Simulation summary

Calculations on a Sr-on-Hf substitution in monoclinic HfO$_{2}$ (space group P2$_{1}$/c) (charge -1, spin 1/2, about C1 symmetry, nucleus: Hf with 7 O at 2.04 to 2.21 Å, 3.09 Å from the atom with the most spin) with r2SCAN on HSE06 geometries (remark: this charge is never the stable one) yield a net spin on the atom (in its Voronoi cell) of -0.004 electrons.
Calculations on a pair made of a C-on-Si antisite and a vanadium-on-Si substitution in 4H-SiC (4H polytype, charge -1, spin 1, on the quasi-cubic site of Si and the quasi-cubic site of Si, about C1 symmetry, nucleus: Si with 4 C at 1.88 to 1.92 Å, 3.03 Å from the atom with the most spin) with DD-PBE0 on HSE06 geometries yield a net spin on the atom (in its Voronoi cell) of 0.011 electrons.
Calculations on a Pt–Li defect pair (Pt$_\text{Si}$–Li$_\text{i}$) in diamond cubic Si (charge -1, spin 1, about Cs symmetry, nucleus: Si with 4 Si at 2.36 Å, 5.96 Å from the atom with the most spin, mean of 4 alike) with hybrid DFT (HSE06) (remark: the ground state is unsure; sensitive to the k-mesh) yield a net spin on the atom (in its Voronoi cell) of 0.030 electrons, a net s spin on the atom (in its PAW sphere) of 0.004 electrons, a net p spin on the atom (in its PAW sphere) of 0.011 electrons and a net d spin on the atom (in its PAW sphere) of 0.001 electrons.
Calculations on a Cl–Ta defect pair (Cl$_\text{O}$–Ta$_\text{Zr}$) in m-ZrO$_{2}$ (charge +1, spin 1/2, on the O site with 3 Zr at a mean 2.09 Å, about C1 symmetry, nucleus: Zr with 7 O at 2.04 to 2.32 Å, 4.0 Å from the atom with the most spin) with DD-PBE0 on HSE06 geometries yield a net spin on the atom (in its Voronoi cell) of 0.019 electrons.
With r2SCAN on HSE06 geometries, we obtain for a Cd-on-Si substitution in zincblende Si$_{0.5}$Ge$_{0.5}$ (space group F$\bar{4}$3m) (an ordered alloy, charge 0, spin 1, about C3v symmetry, nucleus: Si with 4 Ge at 2.40 Å, 5.96 Å from the atom with the most spin, mean of 6 alike) (remark: the ground state is unsure; probably depends on the cell's size) a net spin on the atom (in its Voronoi cell) of 0.018 electrons.
Calculations on Pd on C's site in C (space group Fd-3m) (charge +1, spin 1/2, about C3v symmetry, nucleus: C with 4 C at 1.52 to 1.55 Å, 2.25 Å from the atom with the most spin, mean of 3 alike) with r2SCAN on HSE06 geometries yield a net spin on the atom (in its Voronoi cell) of 0.035 electrons.
With DD-PBE0 on HSE06 geometries, we obtain for a Sr–Ti defect pair (Sr$_\text{Hf}$–Ti$_\text{Hf}$) in ordered Hf$_{0.5}$Zr$_{0.5}$O$_{2}$ (space group Pc) (polar orthorhombic phase, Hf and Zr in alternate (001) planes, charge -1, spin 1/2, about C1 symmetry, nucleus: Sr with 8 O at 2.33 to 3.02 Å, part of the defect, 2.33 Å from the atom with the most spin) (remark: this charge is never the stable one) a net spin on the atom (in its Voronoi cell) of 0.021 electrons.
With DD-PBE0 on HSE06 geometries, we obtain for a Ru interstitial defect in alpha-Al$_{2}$O$_{3}$ (space group R$\bar{3}$c) (charge +1, spin 1/2, about Ci symmetry, nucleus: Al with 6 O at 1.84 to 1.97 Å, 3.67 Å from the atom with the most spin, mean of 2 alike) a net spin on the atom (in its Voronoi cell) of 0.001 electrons.